- tetragonal ordered In0.5Al0.5P in No. 115, vanadium incorporated on the aluminum sublattice: DD-RSH-CAM (remark: this method missed its lab check on levels) emission bandwidth at room temperature for hole capture by a center of charge -1 0.30 eV
- Ga3AlP4 in P-43m, K on Ga's site, an ordered alloy: hybrid DFT (HSE06) emission bandwidth at room temperature for hole capture by a center of charge -2 0.24 eV
- cubic ordered In0.25Al0.75As in No. 215, carbon incorporated on the indium sublattice, alloy with an ordered atomic arrangement: DD-RSH-CAM (remark: this method missed its lab check on levels) emission bandwidth at room temperature for hole capture by a center of charge 0 0.26 eV
- cubic ordered Mg0.25Zn0.75Se in No. 215, tungsten incorporated on the magnesium sublattice, alloy with an ordered atomic arrangement: hybrid DFT (HSE06) emission bandwidth at room temperature for hole capture by a center of charge +1 0.38 eV
- MgZnO2 in Pmc21, Bi on Zn's site, an ordered alloy: hybrid DFT (HSE06) emission bandwidth at room temperature for electron capture by a center of charge +2 0.60 eV
- YAG garnet, niobium incorporated on the aluminum sublattice, site 16a, first coordination shell 6 × O, average site–O distance 1.92 Å: DD-RSH-CAM emission bandwidth at room temperature for hole capture by a center of charge +1 0.80 eV
- cubic ordered Ga0.25Al0.75P in No. 215, rhodium incorporated on the aluminum sublattice, alloy with an ordered atomic arrangement: hybrid DFT (HSE06) emission bandwidth at room temperature for hole capture by a center of charge -1 0.26 eV
- 1T-HfS2 in P-3m1, Bi on S's site: DD-RSH-CAM (remark: a charge may not be stable; this method missed its lab check on levels) emission bandwidth at room temperature for hole capture by a center of charge -1 0.34 eV
- zinc-blende aluminum phosphide, palladium incorporated on the aluminum sublattice: hybrid DFT (HSE06) emission bandwidth at room temperature for electron capture by a center of charge 0 0.26 eV
- wurtzite BeO in P63mc, Nb on Be's site: DD-RSH-CAM emission bandwidth at room temperature for electron capture by a center of charge +2 0.89 eV
- zinc-blende ZnS, hafnium incorporated on the zinc sublattice: DD-RSH-CAM emission bandwidth at room temperature for hole capture by a center of charge +1 0.36 eV
- tetragonal ordered Mg0.5Zn0.5Se in No. 115, tin incorporated on the zinc sublattice, alloy with an ordered atomic arrangement: hybrid DFT (HSE06) emission bandwidth at room temperature for electron capture by a center of charge +2 0.42 eV
- ordered Hf0.5Zr0.5O2 in No. 65, manganese incorporated on the zirconium sublattice: DD-RSH-CAM (remark: this method missed its lab check on levels) emission bandwidth at room temperature for electron capture by a center of charge -1 0.89 eV
- ScAl7N8 in Cm, Ca on Al's site, an ordered alloy, on the 2a site with 4 N neighbours at a mean 1.91 Å: hybrid DFT (HSE06) (remark: not checked against measurements) emission bandwidth at room temperature for electron capture by a center of charge 0 0.59 eV
- InAl3P4 in P-43m, B on P's site, an ordered alloy: DD-RSH-CAM emission bandwidth at room temperature for hole capture by a center of charge -2 0.31 eV
- tetragonal ordered Ge0.25Si0.75 in No. 115, cerium incorporated on the germanium sublattice, alloy with an ordered atomic arrangement: hybrid DFT (HSE06) (remark: a charge may not be stable; this method missed its lab check on levels) emission bandwidth at room temperature for hole capture by a center of charge -1 0.22 eV
- rhombohedral Bi2Se3 in R-3m, Nb on Bi's site: hybrid DFT (HSE06) (remark: this method missed its lab check on levels) emission bandwidth at room temperature for hole capture by a center of charge +1 0.26 eV
- cubic ordered AlSb0.75As0.25 in No. 215, germanium incorporated on the aluminum sublattice, alloy with an ordered atomic arrangement: hybrid DFT (HSE06) (remark: a lower state may be missing; a charge may not be stable; this method missed its lab check on levels) emission bandwidth at room temperature for hole capture by a center of charge 0 0.22 eV